DFT results

Within r2SCAN+rVV10, C₁₀H₅Cl₂NO₂ in P1̄, no. 2 is found to have a density of states effective mass for electrons of 8.0 m₀, a Nc at room temperature of 5.7e+20 per cm³, an E_CB2 − E_CB1 of 0.02 eV, a valence-band hole effective mass of 8.4 m₀, a density-of-states mass md* for holes of 8.8 m₀ and an effective density of states in the valence band at room temperature of 6.6e+20 per cm³. Within r2SCAN+U, AcBaCrO₄ in I4mm, no. 107 is found to have a density of states effective mass for electrons of 0.56 m₀, a Nc at room temperature of 1.1e+19 per cm³, an energy offset of the next same-spin conduction band of 0.19 eV, a valence-band hole effective mass of 5.4 m₀, a density-of-states mass md* for holes of 9.7 m₀ and an effective density of states in the valence band at room temperature of 7.6e+20 per cm³. Within r2SCAN, AmF₆KNa in P1̄, no. 2 is found to have a density of states effective mass for electrons of 16 m₀, a Nc at room temperature of 1.6e+21 per cm³, an energy offset of the next same-spin conduction band of 0.01 eV, an exchange splitting between the conduction band minima of the two spin channels of 1.90 eV, a density-of-states mass md* for holes of 17 m₀ and an effective density of states in the valence band at room temperature of 1.8e+21 per cm³. Ac₂CuS₆U in C2/m, no. 12 was studied in r2SCAN, where its density of states effective mass for electrons equals 6.7 m₀, its Nc at room temperature equals 4.3e+20 per cm³, its energy offset of the next same-spin conduction band equals 0.01 eV, its valence-band hole effective mass equals 3.8 m₀, its density-of-states mass md* for holes equals 4.1 m₀ and its effective density of states in the valence band at room temperature equals 2.1e+20 per cm³. Within r2SCAN+rVV10, Ba2NiZrS5 in Cmc21 is found to have a density of states effective mass for electrons of 0.87 m₀, a Nc at room temperature of 2e+19 per cm³, an energy offset of the next same-spin conduction band of 0.12 eV, a valence-band hole effective mass of 0.77 m₀, a density-of-states mass md* for holes of 1.0 m₀ and an effective density of states in the valence band at room temperature of 2.6e+19 per cm³. Within r2SCAN, tetragonal Ge₂O₇Y₂ is found to have a density of states effective mass for electrons of 0.48 m₀, a Nc at room temperature of 8.3e+18 per cm³, an E_CB2 − E_CB1 of 1.03 eV, a valence-band hole effective mass of 13 m₀, a density-of-states mass md* for holes of 13 m₀ and an effective density of states in the valence band at room temperature of 1.1e+21 per cm³. Within r2SCAN, Pb(SCN)Cl in Pnma is found to have a density of states effective mass for electrons of 2.0 m₀, a Nc at room temperature of 7.3e+19 per cm³, an E_CB2 − E_CB1 of 0.03 eV, a valence-band hole effective mass of 1.6 m₀, a density-of-states mass md* for holes of 1.8 m₀ and an effective density of states in the valence band at room temperature of 6.1e+19 per cm³. BaBiO₆Pu in P3̄1c, no. 163 was studied in r2SCAN, where its density of states effective mass for electrons equals 17 m₀, its Nc at room temperature equals 1.8e+21 per cm³, its energy offset of the next same-spin conduction band equals 0.00 eV, its valence-band hole effective mass equals 3.6 m₀, its density-of-states mass md* for holes equals 5.8 m₀ and its effective density of states in the valence band at room temperature equals 3.5e+20 per cm³. C₁₆H₂₈N₆O₁₆U₂ in P1̄, no. 2 was studied in r2SCAN+rVV10, where its density of states effective mass for electrons equals 28 m₀, its Nc at room temperature equals 3.7e+21 per cm³, its E_CB2 − E_CB1 equals 0.03 eV, its density-of-states mass md* for holes equals 24 m₀, its effective density of states in the valence band at room temperature equals 2.9e+21 per cm³ and its splitting of the top two valence bands equals 0.81 eV. AlAs₃NaSr₂ in C2/m, no. 12 was studied in r2SCAN+rVV10, where its density of states effective mass for electrons equals 1.0 m₀, its Nc at room temperature equals 2.6e+19 per cm³, its E_CB2 − E_CB1 equals 1.23 eV, its valence-band hole effective mass equals 0.52 m₀, its density-of-states mass md* for holes equals 0.96 m₀ and its effective density of states in the valence band at room temperature equals 2.4e+19 per cm³. AgO₈RbS₂ in P1̄, no. 2 was studied in r2SCAN, where its density of states effective mass for electrons equals 16 m₀, its Nc at room temperature equals 1.6e+21 per cm³, its E_CB2 − E_CB1 equals 4.70 eV, its valence-band hole effective mass equals 3.8 m₀, its density-of-states mass md* for holes equals 3.7 m₀ and its effective density of states in the valence band at room temperature equals 1.8e+20 per cm³. C₁₆H₁₂O₃ in P2₁, no. 4 was studied in r2SCAN+rVV10, where its density of states effective mass for electrons equals 4.8 m₀, its Nc at room temperature equals 2.7e+20 per cm³, its E_CB2 − E_CB1 equals 0.03 eV, its valence-band hole effective mass equals 7.6 m₀, its density-of-states mass md* for holes equals 4.9 m₀ and its effective density of states in the valence band at room temperature equals 2.7e+20 per cm³.